Simulation summary

With r2SCAN, we obtain for Ca2ZnNAs (space group P2_1/m) an effective mass of electrons of 0.72 m_e.
With GAM, we obtain for ScInN2 (space group Pmc21) an effective mass of electrons of 0.37 m_e.
Calculations on HfZrTiS6 (space group Cm) with rVV10 (remark: doubtful) yield an effective mass of electrons of 0.78 m_e.
Calculations on MgAg2GeSe4 (space group C2) with PBEsol yield an effective mass of electrons of 0.07 m_e.
With r2SCAN, we obtain for SnGe2Si3N8 (space group Cc) an effective mass of electrons of 0.36 m_e.
With PBEsol+SOC, we obtain for FrKCl2 (space group R-3m) an effective mass of electrons of 0.38 m_e.
With r2SCAN, we obtain for MgZn2Cd3SeSTe4 (space group Cm) an effective mass of electrons of 0.12 m_e.
Calculations on BeCd3Te2Se2 (space group Cmm2) with PBEsol yield an effective mass of electrons of 0.10 m_e.
With optB88-vdW, we obtain for a sheet of Hf2S3Se (space group Pm) (1 layer) (remark: doubtful) an effective mass of electrons of 0.41 m_e.
With r2SCAN, we obtain for In3PAs2 (space group Imm2) an effective mass of electrons of 0.03 m_e.
Calculations on MgAg2SiTeS3 (space group Cm) with PBEsol yield an effective mass of electrons of 0.19 m_e.
With r2SCAN, we obtain for Ag2SiSeTe2 (space group Cmc21) an effective mass of electrons of 0.13 m_e.
Calculations on K3In2Br5 (space group I4/mmm) with r2SCAN yield an effective mass of electrons of 0.36 m_e.
With LDA, we obtain for In6TeSeF14 (space group Cm) an effective mass of electrons of 0.62 m_e.
Calculations on Li3PS4 (lithium thiophosphate) (space group I-42m) with HSE06 (remark: doubtful) yield an effective mass of electrons of 0.56 m_e.
Calculations on half-Heusler TiNiGe with r2SCAN+rVV10 yield an effective mass of electrons of 0.93 m_e.
With r2SCAN+rVV10, we obtain for Sr4HgPb2 (space group R-3m) (remark: doubtful: the gap is so narrow that the bands may be inverted) an effective mass of electrons of 0.38 m_e.
With r2SCAN, we obtain for In2Al3P3As2 (space group Imm2) (remark: doubtful) an effective mass of electrons of 0.23 m_e.
Calculations on a two-dimensional structure of InSiTe3 (space group P-31m) (3 monolayers) with rev-vdW-DF2 yield an effective mass of electrons of 0.25 m_e.
With r2SCAN+rVV10, we obtain for AlInB8P6Sb4 (space group Pm) (remark: doubtful) an effective mass of electrons of 0.36 m_e.
Calculations on LiTaO2 (space group P63/mmc) with HSE06 yield an effective mass of electrons of 1.74 m_e.
With r2SCAN+D3(BJ), we obtain for LaLu3O4Bi4S8 (space group I4mm) an effective mass of electrons of 0.21 m_e.
Calculations on a two-dimensional structure of CaOBr (space group C2/m) (1 layer thick) with r2SCAN yield an effective mass of electrons of 0.89 m_e.
Calculations on AgBC4P4 (space group P-43m) with MVS yield an effective mass of electrons of 1.84 m_e.
Calculations on Tl2ZnF4 (space group I4/mmm) with PBEsol yield an effective mass of electrons of 0.45 m_e.
With PBEsol, we obtain for CsKNa2TeSe (space group Pm) an effective mass of electrons of 0.23 m_e.
Calculations on BiSb5Se4S2Te3 (space group P1) with r2SCAN+D3(BJ) yield an effective mass of electrons of 0.14 m_e.
With r2SCAN, we obtain for MnPbTeO6 (space group P312) (remark: not the ground state; doubtful) an effective mass of electrons of 0.86 m_e.
With TASK, we obtain for CsKTl2Se4 (space group I422) (remark: doubtful) an effective mass of electrons of 0.54 m_e.
With r2SCAN+rVV10, we obtain for Cs2Pt2NiSe4 (space group Fmmm) an effective mass of electrons of 1.24 m_e.
With HSE06+D3, we obtain for a two-dimensional structure of GaAlS3 (space group Cmc2_1) (2 monolayers) an effective mass of electrons of 0.33 m_e.
With r2SCAN+D3(BJ), we obtain for Sc2BiSbTe6 (space group Pm) (remark: doubtful) an effective mass of electrons of 0.89 m_e.